crystal  symmetry  case  theory  remark  result
Si-Ge bond breaking by OH⁻(aq) in SiGe modeled as a Si(GeH3)(OH)2-GeH3 cluster  -  with 2 extra explicit water molecules and 1 M etchant, via an associative route  PBE0-D3(BJ)/SMD//B3LYP-D4  this method missed its lab check; in ωB97M-V/SMD it lies below a neighboring minimum, so is no barrier from that side  free energy of the second transition state (Si–Ge bond breaking) relative to the isolated reactants at 25 °C -5.4 kJ mol⁻¹
NH2NH adsorbed at Ru(10-15) with 1.2 nm⁻² of pre-adsorbed chd  -  1.69 nm² cell, chd: 1,3-cyclohexadiene  optB88-vdW//rev-vdW-DF2  the same calculation in rev-vdW-DF2 missed its lab check on clean surfaces; the clean surface was searched harder than the layer; the clean surface's cell may differ in width  coverage-induced change in adsorption energy from the clean surface (positive if weaker) 0.15 eV
bilayer of GaSe-type Ga2SeTe (Te-Ga-Ga-Se from the bottom) on ZrSe2 midway between AbC AccA and AbC BaaB stacking  -  site order bottom to top, uppercase = anion, coherently strained layers  rev-vdW-DF2  not checked against measurements; rough, as the gap is nearly or fully closed  dipole potential step (upper vacuum relative to lower vacuum) 3.6 mV
the reaction H2* → 2 H* on Ir(111) precovered with 5.8 I per nm²  -  1.03 nm² cell  harmonic transition-state theory on optB88-vdW//rev-vdW-DF2  the same calculation in rev-vdW-DF2 missed its lab check on clean surfaces' barriers; an adsorbed state may be short-lived; only a state on top of the layer, and a chemisorbed one may have been missed; no saddle, as the path falls straight to the products  lg(k_fwd/s⁻¹) at 200 °C 10.2; lg(k_fwd/s⁻¹) at 300 °C 10.2; lg(k_fwd/s⁻¹) at 400 °C 10.3
clean amorphous HfO2 surface  -  Cl atom (bonded to Hf of the surface) of reacted HCl (split into Cl (on Hf) and H (on O)), adsorbed at an areal density of 0.84/nm²  PBEsol ΔSCF on r2SCAN+rVV10 geometries  its lab check passed, but had no case like this; one small patch, and a learned potential made the glass; other products may be lower  Cl 2p3/2 core-level binding energy (CLBE, from the surface's pre-adsorption vacuum level, aligned to one measured peak) 203.65 eV
ordered Hf0.5Zr0.5O2  Pc, monoclinic  La–Sr complex (La_Zr–Sr_Hf), polar orthorhombic phase, Hf and Zr in alternate (001) planes, charge 0, spin 1/2, about C1 symmetry, nucleus: Zr with 8 O at 2.03 to 2.59 Å, 2.2 Å from the atom with the most spin  HSE  the defect's images may have set the spin's place  ⁹¹Zr nuclear quadrupole coupling constant (NQCC) 40.7 MHz; asymmetry parameter η 0.53; local spin population from Voronoi analysis -0.018 electrons; s-projected spin magnetization within the atom's PAW sphere -0.003 electrons; l = 1 component of the spin population in the atom's PAW sphere -0.001 electrons; d contribution to the site's PAW-sphere spin magnetisation -0.014 electrons
N on Si's site near the interface of pseudomorphic Si0.75Ge0.25 on Si(001)  -  depth 0.3 Å in Si (interface 1), site coordinated by 4 Si  HSE  one site in one model; shallow levels aren't counted  energetically favoured charge state with E_F at the top of the Si0.75Ge0.25 valence band 1 e; most stable defect charge when the Fermi energy is at the bottom of the Si0.75Ge0.25 conduction band -1 e
the reaction Mo(C6H6)2* → Mo(C6H6)* + C6H6* on Mo(110)  -  -  harmonic transition-state theory on optB88-vdW//rev-vdW-DF2  the same calculation in rev-vdW-DF2 missed its lab check on barriers; an adsorbate's ring lies on the surface, and has nearly left its metal; the path may rise further; only an estimate, as no saddle converged  log10(k_rev/s⁻¹) at 300 °C, per site at unit coverages -17.1
gaseous YH(NMe2)2⁻  -  doublet, anion of: bis(dimethylamido)hydridoyttrium  ωB97X-D3(BJ)  -  center–ligand internuclear distance R(Y–H) 2.072 angstrom; center–ligand internuclear distance R(Y–N) 2.176 angstrom; smallest ∠(H–Y–N) 108 degrees; largest hydrogen–yttrium–nitrogen bond angle 110 degrees; N–Y–N interatomic angle 106 degrees
InGaZnO4 with an amorphous structure  -  In atom (bonded to 4 O; 3.89 Å from the defect) at an O vacancy holding one H (charge -1; as H on metal; the missing O was bonded to 3 In and 1 Zn; nearest metals In at 1.7 Å, Zn at 1.7 Å, In at 2.1 Å, In at 2.5 Å and Ga at 3.6 Å)  LAK on r2SCAN geometries  such values missed their lab check, which had only other elements; a learned potential made the glass; it may ionize in a larger cell; metals trap two of the electrons, and in HSE06 such forms are almost never as stable as charge +1  ¹¹⁵In nuclear quadrupole coupling constant (C_Q) 186 MHz
TiO2  P4_2/mnm, tetragonal  rutile-type structure, uniaxial tension along [110], other stresses relaxed  RPBE  past the first instability in r2SCAN  tensile stress (true) at 1% extension 3.28 GPa; tensile stress (true) at 2.5% extension 7.68 GPa; tensile stress (true) at 5% extension 13.7 GPa; tensile stress (true) at 7.5% extension 17.7 GPa; tensile stress (true) at 10% extension 20.4 GPa; tensile stress (true) at 12.5% extension 21.6 GPa
interstitial Pd inside the layer in free-standing monolayer 2H-MoSe2  -  -  HSE  the same atoms are lower as another defect; such values missed their lab check  transition level ε(2+/+) measured from the VBM -0.16 eV; transition level ε(2+/+) measured down from the CBM 2.14 eV; ε(+2/+1) − E_vac -5.89 eV; transition level ε(+/0) measured from the VBM 0.62 eV; transition level ε(+/0) measured down from the CBM 1.36 eV; ε(+1/0) − E_vac -5.11 eV